Simulation summary

- LuWO4 (P2/c), (010) slab, 11.0 Å film: HSE03 (remark: doubtful: it includes the strain energy of another functional's geometry) surface energy σ 0.63 J/m²
- Ta4CoAl (P4/mcc), (101) slab, 7.8 Å film: HISS (remark: doubtful: it includes the strain energy of another functional's geometry) surface energy σ 3.00 J/m²
- Pd5Zn4Al (P4/mmm), (110) slab, 8.8 Å film: PET-OMat-S (machine-learned potential) surface energy σ 1.04 J/m²
- MoMn2Ga (P4/mmm), (110) surface, 6.3 Å film: SevenNet-0 (machine-learned potential) surface energy σ 1.91 J/m²
- CaAgF3 (R3c), (11-20) surface, 8.9 Å film: DFT (PBEsol) surface energy σ 0.46 J/m²
- Te (Pm-3m), (311) surface, 10.5 Å film: DFT (PBEsol) (remark: doubtful: the cells may differ in a second way, such as a distortion that only some of them made, so their differences needn't come from the stated change) surface energy σ 0.28 J/m²
- ordered Cd0.25Zn0.75O (I-42m), (100) slab, 11.7 Å film: AM05 (remark: doubtful: it includes the strain energy of another functional's geometry) surface energy σ 2.03 J/m²
- ordered SrAuP0.5As0.5 (P-6m2), (11-20) slab, 6.6 Å film: DFT (PBEsol) surface energy σ 0.92 J/m²
- IrGe (Pnma), (110) surface, 9.0 Å film: DFT (PBEsol) surface energy σ 1.98 J/m²
- Cd3SnSe4 (I-42m), (100) slab, 9.4 Å film: DFT (PBEsol) surface energy σ 0.65 J/m²
- TiSiO4 (Cmmm), (010) slab, 6.3 Å film: r2SCAN meta-GGA surface energy σ 0.96 J/m²
- Mg2TaN3 (Cmc21), (100) surface, 15.2 Å film: rev-vdW-DF2 (remark: doubtful: it includes the strain energy of another functional's geometry) surface energy σ 1.44 J/m²